{"compound": "gaseous Hnacnac", "system": "name: N,N'-dimethyl-2,4-pentanediimine (enamine)", "method": "G0W0@ωB97X-D3(BJ)//ωB97X-D3(BJ)", "vertical ionization energy from occupied level 13 (counted from the HOMO, degenerate levels as one) [eV]": 15.5, "vertical ionization energy from occupied level 14 (counted from the HOMO, degenerate levels as one) [eV]": 15.9, "vertical ionization energy from occupied level 15 (counted from the HOMO, degenerate levels as one) [eV]": 16.4, "vertical ionization energy from occupied level 16 (counted from the HOMO, degenerate levels as one) [eV]": 17.7, "vertical ionization energy from occupied level 17 (counted from the HOMO, degenerate levels as one) [eV]": 18.6}
{"compound": "gaseous GaCl(OMe)", "system": "name: chloro(methoxo)gallium", "method": "G0W0@ωB97X-D3(BJ)//ωB97X-D3(BJ)", "remark": "not checked against measurements", "vertical ionization energy from occupied level 13 (counted from the HOMO, degenerate levels as one) [eV]": 24.5, "vertical ionization energy from occupied level 14 (counted from the HOMO, degenerate levels as one) [eV]": 24.8, "vertical ionization energy from occupied level 15 (counted from the HOMO, degenerate levels as one) [eV]": 27.0, "vertical ionization energy from occupied level 16 (counted from the HOMO, degenerate levels as one) [eV]": 27.1, "vertical ionization energy from occupied level 17 (counted from the HOMO, degenerate levels as one) [eV]": 30.8}
{"compound": "gaseous Fe(C6H6)", "system": "name: (benzene)iron", "method": "G0W0@ωB97X-D3(BJ)//ωB97X-D3(BJ)", "remark": "not checked against measurements; spin-contaminated", "vertical ionization energy from occupied level 13 (counted from the HOMO, degenerate levels as one) [eV]": 17.3, "vertical ionization energy from occupied level 14 (counted from the HOMO, degenerate levels as one) [eV]": 19.4, "vertical ionization energy from occupied level 15 (counted from the HOMO, degenerate levels as one) [eV]": 23.4, "vertical ionization energy from occupied level 16 (counted from the HOMO, degenerate levels as one) [eV]": 26.3}
{"compound": "gaseous GeMe2(OMe)", "system": "name: methoxodimethylgermanium", "method": "G0W0@ωB97X-D3(BJ)//ωB97X-D3(BJ)", "remark": "not checked against measurements", "vertical ionization energy from occupied level 13 (counted from the HOMO, degenerate levels as one) [eV]": 16.9, "vertical ionization energy from occupied level 14 (counted from the HOMO, degenerate levels as one) [eV]": 21.8, "vertical ionization energy from occupied level 15 (counted from the HOMO, degenerate levels as one) [eV]": 22.3, "vertical ionization energy from occupied level 16 (counted from the HOMO, degenerate levels as one) [eV]": 22.8, "vertical ionization energy from occupied level 17 (counted from the HOMO, degenerate levels as one) [eV]": 30.2}